Computed values

a-InGaZnO (In:Ga:Zn = 5:1:3), In atom (bonded to 6 O at 2.05 to 2.51 Å), quenched sample no. 5, free of defects / r²SCAN (remark: such values missed their lab check, which had only other elements; a learned potential made the glass) / C_Q (e²qQ/h) of ¹¹⁵In 249 MHz / electric field gradient asymmetry parameter 0.59
a-InGaZnO (In:Ga:Zn = 1:3:6), In atom (bonded to 5 O; to 6 O without the defect; 2.43 Å from the defect) at an O vacancy (charge +2; the missing O was bonded to 3 In and 1 Zn; nearest metals Zn at 2.4 Å, In at 2.4 Å, In at 2.5 Å, In at 2.7 Å and In at 2.9 Å) / LAK on r2SCAN geometries (remark: such values missed their lab check, which had only other elements; a learned potential made the glass; includes a lasting rearrangement of the glass) / C_Q (e²qQ/h) of ¹¹⁵In 230 MHz
amorphous In-Ga oxide (In:Ga = 3:1), In atom (bonded to 5 O; to 6 O without the defect; 2.63 Å from the defect) at an O vacancy (charge +2; the missing O was bonded to 3 In; nearest metals In at 2.4 Å, In at 2.6 Å, In at 2.8 Å, In at 2.8 Å and Ga at 2.9 Å) / LAK on r2SCAN geometries (remark: such values missed their lab check, which had only other elements; a learned potential made the glass) / C_Q (e²qQ/h) of ¹¹⁵In 237 MHz
a-InGaZnO (In:Ga:Zn = 10:1:1), In atom (bonded to 5 O; 3.51 Å from the defect) at an O vacancy holding one H (charge -1; as H on metal; the missing O was bonded to 4 In; nearest metals In at 1.7 Å, In at 1.9 Å, In at 2.6 Å, In at 2.6 Å and In at 4.0 Å) / LAK on r2SCAN geometries (remark: such values missed their lab check, which had only other elements; a learned potential made the glass; it may ionize in a larger cell; metals trap two of the electrons, and in HSE06 such forms are almost never as stable as charge +1) / C_Q (e²qQ/h) of ¹¹⁵In 313 MHz
a-In-Ga-O (cation ratio In:Ga = 1:1), In atom (bonded to 5 O at 2.01 to 2.45 Å), quenched sample no. 7, free of defects / r²SCAN (remark: such values missed their lab check, which had only other elements; a learned potential made the glass) / C_Q (e²qQ/h) of ¹¹⁵In -278 MHz / electric field gradient asymmetry parameter 0.16
a-InGaZnO (In:Ga:Zn = 3:2:1), In atom (bonded to 5 O; 3.78 Å from the defect) at an O vacancy (charge 0; the missing O was bonded to 1 In and 2 Ga; nearest metals Ga at 1.5 Å, Ga at 1.7 Å, In at 2.7 Å, Ga at 3.3 Å and Zn at 3.6 Å) / r²SCAN (remark: such values missed their lab check, which had only other elements; a learned potential made the glass; the sign means little, as η is near 1) / C_Q (e²qQ/h) of ¹¹⁵In -196 MHz / electric field gradient asymmetry parameter 0.94
amorphous In-Ga-Zn oxide (In:Ga:Zn = 2:3:1), In atom (bonded to 6 O; 3.51 Å from the defect) at an O vacancy holding two H (charge 0; as two H on metals; the missing O was bonded to 1 In, 2 Ga and 1 Zn; nearest metals Ga at 2.0 Å, Ga at 2.2 Å, In at 2.3 Å, Zn at 2.8 Å and Ga at 3.4 Å) / HSE06 on r2SCAN geometries (remark: such values missed their lab check, which had only other elements; a learned potential made the glass) / C_Q (e²qQ/h) of ¹¹⁵In -282 MHz
a-InGaZnO (In:Ga:Zn = 1:1:2), In atom (bonded to 5 O; 3.67 Å from the defect) at interstitial H (charge +1; as a hydroxyl; nearest metals Ga at 2.5 Å, In at 2.7 Å, Zn at 2.7 Å, Zn at 2.7 Å and Zn at 2.9 Å) / LAK on r2SCAN geometries (remark: such values missed their lab check, which had only other elements; a learned potential made the glass) / C_Q (e²qQ/h) of ¹¹⁵In -131 MHz
a-InGaZnO (In:Ga:Zn = 4:1:1), In atom (with a share of the trapped electrons; neighbours O at 2.07, 2.10 and 2.19 Å; nearest metal In at 2.66 Å; 1.47 Å from the defect) at an O vacancy (charge 0; the missing O was bonded to 3 In; nearest metals In at 1.5 Å, In at 2.3 Å, In at 2.8 Å, In at 3.8 Å and In at 3.9 Å) / LAK on r2SCAN geometries (remark: such values missed their lab check, which had only other elements; a learned potential made the glass; includes a lasting rearrangement of the glass) / C_Q (e²qQ/h) of ¹¹⁵In -460 MHz / electric field gradient asymmetry parameter 0.29
a-InGaZnO (In:Ga:Zn = 5:1:6), In atom (bonded to 4 O; to 5 O without the defect; 2.32 Å from the defect) at an O vacancy with one H 2.7 Å away (charge -1; as H on metal; the missing O was bonded to 1 In, 1 Ga and 1 Zn; the metals nearest to the vacant site are Ga at 1.6 Å, Zn at 1.7 Å, In at 2.3 Å, Zn at 3.2 Å and Zn at 3.7 Å) / r²SCAN (remark: such values missed their lab check, which had only other elements; a learned potential made the glass; it may ionize in a larger cell; metals trap two of the electrons, and in HSE06 such forms are almost never as stable as charge +1) / C_Q (e²qQ/h) of ¹¹⁵In -301 MHz / electric field gradient asymmetry parameter 0.20
a-InGaZnO (In:Ga:Zn = 2:1:2), In atom (bonded to 5 O; to 4 O without the defect; 3.70 Å from the defect) at an O vacancy (charge 0; the missing O was bonded to 2 In and 1 Zn; nearest metals In at 1.7 Å, In at 1.9 Å, Zn at 2.0 Å, Zn at 2.9 Å and Ga at 3.6 Å) / r²SCAN (remark: such values missed their lab check, which had only other elements; a learned potential made the glass) / C_Q (e²qQ/h) of ¹¹⁵In 230 MHz / electric field gradient asymmetry parameter 0.51
amorphous In-Ga oxide (In:Ga = 2:1), In atom (bonded to 5 O; 3.21 Å from the defect) at interstitial H (charge -1; as H on metal; nearest metals Ga at 1.7 Å, In at 1.9 Å, In at 2.9 Å, In at 3.2 Å and Ga at 3.6 Å) / HSE06 on r2SCAN geometries (remark: such values missed their lab check, which had only other elements; a learned potential made the glass; usually not the lowest form at this charge) / C_Q (e²qQ/h) of ¹¹⁵In 278 MHz